gaseous SiMe2Et, name: ethyldimethylsilicon
functional: ωB97X-D3(BJ)
q_Hirshfeld(Si): 0.27 e
Hirshfeld charge on each CH3 ligand: -0.09 e
charge on the ethyl moiety from Hirshfeld population analysis: -0.08 e
Hirshfeld spin on Si: 0.75
Hirshfeld N_α − N_β for each methyl ligand: 0.08
Hirshfeld spin population on the ethyl ligand: 0.09

bare C54-TiSi2(001), reaction C3H9Si* + H2 → C3H10Si + H* at a full inhibitor layer of (dimethylamino)trimethylsilane (bound by SiMe3(NMe2) → SiC3H9* + C2H6N*; 1.3 per nm²), 1.57 nm² cell
functional: RPBE//r2SCAN+rVV10
remark: r2SCAN+rVV10 missed its lab check on layers' densities and losses; the slab has a lower form
reaction energy from the separated reactants to the separated products: -0.42 eV

heavily doped SiGe (F-43m) with 0.926% substitution of Si by B ([B] = 2.2×10²⁰ cm⁻³), ordered alloy, periodic array of neutral dopants, at the undoped r2SCAN lattice, no spin-orbit coupling
functional: LAK on r2SCAN geometries
remark: not checked against measurements
energy of the L-point electron valley measured from the conduction-band edge, without doping: 0.450 eV
doping-induced change in the conduction valley offset E_L − E_c: -0.008 eV

Cu2YGe2 [I4/mmm], r2SCAN structure
functional: LAK
(ρ₀λ)_a, constant mean free path: 18.7 ×10⁻¹⁶ Ω m²
(ρ₀λ)_c, constant mean free path: 17.9 ×10⁻¹⁶ Ω m²
ratio λ/⟨σ⟩ of mean free path to direction-averaged conductivity (constant λ): 18.4 ×10⁻¹⁶ Ω m²

low-density a-InGaZnO4 (ρ = 4.75 g/cm³), metal atom (of those within 4 Å) whose 1s level changes most at an O vacancy (charge +2)
functional: LAK ΔSCF on r2SCAN geometries
remark: not checked against measurements; a learned potential made the glass; some sites aren't minima in HSE06; some sites include a lasting rearrangement of the glass
In 3d ΔBE spread (1σ over the 12 selected sites that are In): 0.31 eV

a free-standing (100) film of 6 cation layers cut from monoclinic (P21/c) Hf0.5Zr0.5O2, Hf and Zr in alternate planes, with 3 H2O taken up on each face per 27 Å² cell
functional: HSE06 on r2SCAN+rVV10 geometries
remark: not checked against measurements; some molecules are loosely bound and turn easily; sensitive to the arrangement of H; the k-mesh can miss a band edge
IP (average of both sides): 7.31 eV
EA (average of both surfaces): 1.79 eV
theoretical electronic band gap (counting any surface states): 5.5 eV

Ge-Ge bond breaking by H3PO4 in aqueous germanium etching (cluster model GeH2(GeH3)-GeH3), 3 further explicit waters, etchant at 1 mol/L, an alternative to the lowest path found, direct path with no adduct
functional: ωB97M-V/C-PCM//B3LYP-D4
remark: this method missed its lab check; ωB97M-V's barriers for Ge and SiGe are far above those from measured etch rates
ΔG‡ at 25 °C (maximum rise in G from the reactants or any prior minimum): 181.5 kJ/mol

otherwise Br-terminated Si(001)-(2×1), reaction PH3(g) → PH2* + H* (dissociative adsorption) at the two atoms of one dimer (bare Si and bare Si), 2.36 nm² cell
functional: r2SCAN+rVV10
zero-point correction to E_a from the adsorbed state: -0.10 eV
zero-point correction to E_TS, with the separated reactants as the zero of energy: 0.01 eV
zero-point correction to E_ads before reaction: 0.11 eV
ZPE contribution to the overall reaction energy, from the separated reactants to the product: 0.06 eV

bare Ir(111), Cl atom (bonded to Si, and to Ir of the surface) of intact adsorbed SiMe3Cl, coverage 0.98 per nm²
functional: r2SCAN ΔSCF on r2SCAN+rVV10 geometries
remark: not checked against measurements; at best metastable, as a reacted form is lower
core-level Cl 2p3/2 binding-energy shift (relative to Cl bonded to Si in gaseous SiMe3Cl, after adding the adsorbate-free surface's work function): -0.50 eV
initial-state part of the Cl 2p3/2 shift (relative to Cl bonded to Si in gaseous SiMe3Cl, after adding the adsorbate-free surface's work function): 2.15 eV
final-state (screening) part of the Cl 2p3/2 shift (relative to Cl bonded to Si in gaseous SiMe3Cl, after adding the adsorbate-free surface's work function): -2.65 eV

AlCl* + H* → Al* + HCl* on the Rh(111) surface
functional: optB88-vdW//rev-vdW-DF2
remark: this method puts whole depositions too far uphill
reaction energy relative to isolated adsorbed species, without coadsorbate interactions: 2.03 eV

hydrogenated amorphous silicon carbonitride (a-SiCN:H, 21 at.% H, Si46N32C26H28 cell), reaction Si-H + HF → Si-F + H2 of one molecule with one Si-H bond, lowest found in a search over such bonds
functional: r2SCAN on r2SCAN+rVV10 geometries
remark: the same calculation in r2SCAN+rVV10 missed its lab check on reaction energies; the glass is a bond-switching model; this glass's gap and easiest reactions may be those of defects
net reaction energy (zero at infinitely separated molecule and glass, byproduct evolved as free gas, exothermic negative): -1.60 eV

O vacancy near the amorphous Al2O3/amorphous SiO2 interface, 2.6 Å into the amorphous Al2O3 from interface 1, total charge +1, reaction: H in the O vacancy → the vacancy + H on a nearby anion
functional: HISS
remark: one path at one site in one model; not checked against measurements
activation barrier in the forward direction: 3.87 eV

Mo [Im-3m], B_i defect, under 1 bar each of B2H6 and H2, if no compound forms
functional: r2SCAN+rVV10 on rescaled r2SCAN geometries
remark: the same calculation in r2SCAN missed its lab check on heats of solution
log10 of the boron solubility (atoms per host atom) at 100 °C: -16.2
log10 of the boron solubility (atoms per host atom) at 400 °C: -6.5

As_Se in free-standing monolayer 1T-PtSe2
functional: r2SCAN+rVV10
remark: a lower bound, as the guest's own compounds aren't counted; not checked against measurements
ΔH_f(q = 0), Pt-rich, As referenced to its elemental solid: 0.52 eV
ΔH_f(q = 0), Se-rich, As referenced to its elemental solid: 1.05 eV

anatase (TiO2), Fe_Ti defect, charge -2, spin 2, about D2d symmetry, nucleus: Fe with 6 O at 2.04 to 2.11 Å, part of the defect and with the most spin
functional: DD-PBE0 on HSE06 geometries
remark: transition-metal guests' couplings missed their lab check; the orbital term is left out, and may be large
isotropic component of the ⁵⁷Fe A tensor: -21.7 MHz
anisotropic ⁵⁷Fe hyperfine coupling constant b (A∥ = a + 2b): 4.38 MHz

quartz (SiO2) [P3_221], Si_i defect, charge +3, spin 1/2, about C1 symmetry, nucleus: O with 2 Si at 1.62 to 1.65 Å, 2.53 Å from the atom with the most spin
functional: DD-PBE0 on HSE06 geometries
remark: this charge is never the stable one
¹⁷O A_iso: -106 MHz
¹⁷O axial hyperfine parameter b with A∥ = a + 2b: -12.7 MHz
eQV_zz/h at the ¹⁷O nucleus: -4.52 MHz
net spin within the atom's Voronoi cell: 0.097 electrons

WOF3 [P2_12_12_1]
functional: RPBE//rev-vdW-DF2
remark: not checked against measurements; open d shells are described poorly without a U
harmonic ΔG_f(200 °C) with respect to W(s), O2(g, 1 bar) and F2(g, 1 bar): -1.971 eV/atom
harmonic ΔG_f(300 °C) with respect to W(s), O2(g, 1 bar) and F2(g, 1 bar): -1.906 eV/atom
harmonic ΔG_f(400 °C) with respect to W(s), O2(g, 1 bar) and F2(g, 1 bar): -1.842 eV/atom

CH3N adsorbed on the Si-terminated CoSi2(111) surface precovered with 13.5 Si atoms/nm², 1.12 nm² cell
functional: rev-vdW-DF2
remark: the surface itself rearranges
shortest N-Si distance (adsorbate N, surface Si): 1.91 Å
C–H bond distance in the adsorbate: 1.10 Å
C–N bond distance in the adsorbate: 1.49 Å

SiOCN glass (H atomic fraction 11%, model stoichiometry Si40O40N18C10H14), one HF molecule, at one cell's bottleneck, in a ring of 12 Si, 1 C, 5 N and 6 O atoms, centred 2.33 Å from the nearest atom of the undisturbed glass, closest contact H to H 1.78 Å
functional: rev-vdW-DF2 on r2SCAN+rVV10 geometries
remark: not checked against measurements; the glass is a bond-switching model; for the intact gas, which may also react with the glass; one of the path's saddles is unconfirmed, so the barrier may be too low
E_a for permeation (highest transition state on the easiest route through the glass vs. the free gas): -0.10 eV
overall diffusion barrier along the optimal minimum-energy path (MEP) through the glass, referenced to the lowest-energy site: 0.64 eV

gaseous InMe2(NEt2), name: (diethylamido)dimethylindium
functional: ωB97X-D3(BJ)
q_Hirshfeld(In): 0.59 e
Hirshfeld charge on each CH3 ligand: -0.18 e
NEt2 ligand charge (Hirshfeld): -0.23 e

otherwise H-terminated Si(001)-(2×1), reaction Ge2H6(g) → GeH3* + GeH3* (dissociative adsorption) at neighbouring atoms of two dimers in one row (bare Ge and bare Ge), 2.36 nm² cell
functional: transition-state theory on r2SCAN+rVV10
remark: this method missed its lab check on barriers
decadic logarithm of the rate per available site in 1/s, from the gas phase over the barrier, at 1 Torr and 400 °C: 0.4
decadic logarithm of the rate per available site in 1/s, from the gas phase over the barrier, at 1 Torr and 600 °C: 0.6
decadic logarithm of the rate per available site in 1/s, from the gas phase over the barrier, at 1 Torr and 800 °C: 0.9
decadic logarithm of the rate per available site in 1/s, from the gas phase over the barrier, at 1 Torr and 1000 °C: 1.0
log₁₀ of the first-order rate constant for reaction from the adsorbed state, in s⁻¹, at 400 °C: 8.2
log₁₀ of the first-order rate constant for reaction from the adsorbed state, in s⁻¹, at 600 °C: 9.1

Sn on In's site in free-standing monolayer InSe
functional: HSE06 hybrid DFT
remark: not checked against measurements
formation energy when neutral (from α-Sn and solid In): 1.50 eV

amorphous InGaZnO_x (In/Ga/Zn molar ratio 2/1/1), In atom (bonded to 5 O; 3.91 Å from the defect) at interstitial H (charge -1; as a hydroxyl; nearest metals In at 2.8 Å, In at 2.8 Å, In at 2.9 Å, In at 3.0 Å and In at 3.1 Å)
functional: r2SCAN meta-GGA
remark: not checked against measurements; a learned potential made the glass; it may ionize in a larger cell; metals trap two of the electrons, and in HSE06 such forms are almost never as stable as charge +1; includes a lasting rearrangement of the glass; without the cell's charged background, about 0.2 eV higher per unit of positive charge; with the core hole its sign may differ
initial-state In 1s core-level binding energy shift relative to the In average in the defect-free film: 0.14 eV
ΔE_B(In 1s, initial state) with respect to the same site in the defect-free cell: -0.10 eV

a Si vacancy near the interface of SiO2 on the polar faces of 4H-SiC, 3.8 Å into the 4H-SiC from interface 2, the C face, (000-1), of 4H-SiC against SiO2, at a site bonded to 4 C
functional: HSE06 hybrid DFT
remark: one site in one model; this method missed its lab check
(-2/-3) charge transition level above the VBM of amorphous SiO2: 5.34 eV
(-2/-3) charge transition level below the CBM of amorphous SiO2: 2.13 eV

bare Ru(0001) slab, reaction phenol → OPh* + H* (by O-H scission), 1.01 nm² cell
functional: r2SCAN+rVV10
remark: this method missed its lab check on barriers
surface reaction barrier starting from the adsorbed state: 0.41 eV
TS energy relative to separated reactants: -2.51 eV

HCl* → Cl* + H* on Si-terminated tetragonal MoSi2(112) with 9.7 preadsorbed N atoms per nm², 1.24 nm² cell
functional: rev-vdW-DF2
remark: the layer has a lower arrangement that the search missed; the barrier may be too high, as the path starts above the reactants' lowest state; the surface itself rearranges; may include a further rebuilding of the surface
length of the breaking Cl-H bond in the transition state: 1.49 Å
magnitude of the imaginary frequency at the transition state in the rigid-slab approximation: 533 cm-1
net QTAIM charge on the adsorbate in the transition state: -0.27 e
zero-point energy correction to the forward activation energy: -0.11 eV

the transition state of the gas-phase reaction MoH2Cp2 + Si(O)(OSiH3)2 → MoH(OSiH(OSiH3)2)Cp2, singlet path; second reactant: a molecular model of a silanone, which is an Si=O; surface modeled: silica
functional: ωB97X-D3(BJ)
magnitude of the imaginary vibrational frequency: 409 cm-1
r(Mo–Si) for the extra bond linking the two reactants: 3.06 Å
Mo-Si Mayer bond order (extra bond between the reactants): 0.20
sum of Hirshfeld atomic charges Σq over the fragment from reactant 1: 0.55 e

Si4O5N2/Si(001) interface, O atom (bonded to 2 Si at 1.61 to 1.62 Å with an angle of 161°; 2.6 Å from the defect's centre; 1.2 Å into the amorphous Si4O5N2 from the interface) at interstitial O (charge 0; 0.9 Å into the Si from the interface) in a stack
functional: HSE06 ΔSCF
remark: atoms' shifts narrowly missed their lab check; one small model of the interface
O 1s CLS vs. the same atom with the defect absent: 0.10 eV

the Σ3 (111)[1-10] symmetric tilt grain boundary in fcc Cu, pulled along its normal at 0 K with the lateral lattice held, 12-site bicrystal 2.5 Å across at its narrowest with boundaries 12 Å apart
functional: RPBE
remark: not checked against measurements; too small to tell from the scatter between runs
change in the ideal tensile strength from the perfect crystal's (that being pulled the same way in its smallest cell): -0.2 %

BN [F-43m], Ni_B defect, neutral, 3 unpaired electrons, 1e20 defects/cm³
functional: r2SCAN + T-matrix and Boltzmann transport
remark: this method missed its lab check; leaves out scattering by the defect's spin or reorientation
mean phonon-defect scattering rate τ⁻¹ at 3 THz from the force-constant perturbation V_K alone: 0.074 ns⁻¹
mean phonon-defect scattering rate τ⁻¹ at 4 THz from the force-constant perturbation V_K alone: 0.25 ns⁻¹
mean phonon-defect scattering rate τ⁻¹ at 6 THz from the force-constant perturbation V_K alone: 1.5 ns⁻¹
mean phonon-defect scattering rate τ⁻¹ at 8 THz from the force-constant perturbation V_K alone: 6.6 ns⁻¹
mean phonon-defect scattering rate τ⁻¹ at 12 THz from the force-constant perturbation V_K alone: 100 ns⁻¹
mean phonon-defect scattering rate τ⁻¹ at 16 THz from the force-constant perturbation V_K alone: 120 ns⁻¹

amorphous Si3N4 (4.3 NH2/nm², 4.3 NH/nm²) after the reaction Mo(cht)(CO)3 → Mo(cht)(CO)2* + CO, reaction Mo(cht)(CO)2* + H2 → MoH(CO)2(cht·H)*, 1.16 nm² cell, gas at 10 Pa
functional: transition-state theory on optB88-vdW//r2SCAN+rVV10
remark: not checked against measurements; a lower path may exist; its edge-sharing tetrahedra may be unusually reactive; one patch of a glass that a learned potential made; the product can fall back, so it assumes a further step that takes 1 s; the slab has a lower form
log10 of the net rate per site in s⁻¹ at 150 °C, ignoring competing reactions: -17.7
log10 of the net rate per site in s⁻¹ at 250 °C, ignoring competing reactions: -16.4
log10 of the net rate per site in s⁻¹ at 350 °C, ignoring competing reactions: -15.5
log10 of the net rate per site in s⁻¹ at 450 °C, ignoring competing reactions: -14.9

nitrogen substituted on the oxygen site at the 180° domain wall on (010) in ferroelectric Pca2_1 HfO2, with the tetragonal pattern reversed and the polar layers in register, which is locally Pbca, charge -1, defect at (0.25, 0.25, 0.25) of the non-polar parent's cell, 4-fold O site, one defect per 53 Å² of wall
functional: PBEsol on r2SCAN+rVV10 geometries
remark: not checked against measurements; uncorrected for its images' field, which can attract the wall
trapping energy of the defect at the domain wall, positive if attractive: 0.008 eV
unsigned energy difference of the defect between the two domains: 0.000 eV